| formula | system | theory | remark | IR band intensity per simulation cell (electric field along the surface normal) [km/mol] |
|---|---|---|---|---|
| clean Si(001)-2×1 | band of the Ge-Si stretch of SiH bonded to two Cl and Ge (mixed with the skeletal bend at SiH bonded to two Cl and Ge; one mode per cell) at the reacting site after the step SiH2Cl2(g) → SiHCl2* + H* (at neighbouring atoms of two dimers in one row (bare Ge and bare Ge)), 2.4 nm² cell | rev-vdW-DF2 | not checked against measurements; the product may have lower forms | 0.1 |
| a-SiO2 surface at a coverage of 4.1 OH/nm² | band of the twist of CH2 bonded to two C (one mode per cell) at the reacting site after the step O-H* + Si(nPr)Cl3 → O-Si(nPr)Cl2* + HCl, 1.5 nm² cell | DFT (PBEsol) | not checked against measurements; one small patch, and a learned potential made the glass; the product may have lower forms | 0.0 |
| (0001) face of beta-Si3N4 carrying 6.0 NH2 sites and 6.0 NH sites per nm² | band of the N-H stretch of weakly hydrogen-bonded NH bonded to two Si (2 modes per cell) at the reacting site before the step Mo(CO)6 → Mo(CO)5* + CO, 1.5 nm² cell | rev-vdW-DF2 | not checked against measurements | 25 |